Calculated properties

## NiAs-type SnCu (P63/mmc)
r2SCAN meta-GGA results
remark: doubtful: it includes the strain energy of another functional's geometry
heat of formation: 0.01 eV per atom

## tetragonal CdZn4Se5 (I-4m2, #119)
r2SCAN meta-GGA results
remark: doubtful: it includes the strain energy of another functional's geometry
heat of formation: -0.81 eV per atom

## tetragonal RuCoAl2 (I41/amd, #141)
DFT (PBE) results
remark: doubtful: it includes the strain energy of another functional's geometry
heat of formation: -0.60 eV per atom

## rhombohedral InBAs2 (R3, #146)
DFT-LDA results
heat of formation: 0.36 eV per atom

## hexagonal Cu3PSb (P-6m2, #187)
PET-MAD-S 1.6 (machine-learned potential) results
heat of formation: 0.17 eV per atom

## KLaRu2O6 (I-42m)
LAK results
remark: doubtful: it includes the strain energy of another functional's geometry
heat of formation: -2.05 eV per atom

## monoclinic HfTi3O8 (C2/m, #12)
r2SCAN meta-GGA results
remark: doubtful: it includes the strain energy of another functional's geometry
heat of formation: -3.48 eV per atom

## monoclinic ZnSnO3 (C2/m, #12)
DFT (PBEsol) results
heat of formation: -1.58 eV per atom